Calculated properties

At the hybrid DFT (HSE06) level, Mn2SSe2 (space group R-3m) shows a theoretical E_g of 0.00 eV. According to DFT (r2SCAN), BaCa3S4 (space group Cmmm) has a theoretical E_g of 2.60 eV. At the HSEsol level, Ta2W6NbCo (space group Amm2) shows a theoretical E_g of 0.00 eV. According to hybrid DFT (HSE06), Zr3TiO8 (space group Cmmm) has a theoretical E_g of 4.23 eV. At the DFT (r2SCAN) level, L10 AuCu (space group P4/mmm) ((100) biaxial strain, ε_∥ = -4.5%, ε_⊥ = 0) shows a theoretical E_g of 0.00 eV. According to HISS, C6H10Cl4N4Pt (space group P-1) (P = 2 GPa) has a theoretical E_g of 4.71 eV. According to hybrid DFT (HSE06), ordered Sr0.5Ca0.5NiAl3 (space group Amm2) (with the lattice vectors of SrCaPt2Al6) has a theoretical E_g of 0.00 eV. At the hybrid DFT (HSE06) level, Ag2SiSe3 (space group Cc) shows a theoretical E_g of 2.05 eV. According to hybrid DFT (HSE06), RbLiPtF6 (space group P-31c) has a theoretical E_g of 5.04 eV. At the GW (G₀W₀@PBE) level, Ba2SnTiO6 (space group Fm-3m) ([110] axis strained by -4.5%, remaining dimensions unchanged) shows a theoretical E_g of 4.98 eV. At the r²SCAN0 level, ordered Mg0.5Cd0.5Te (space group Cm) shows a theoretical E_g of 3.24 eV. At the hybrid DFT (HSE06) level, Zn4SSe3 (space group Pmm2) shows a theoretical E_g of 2.47 eV.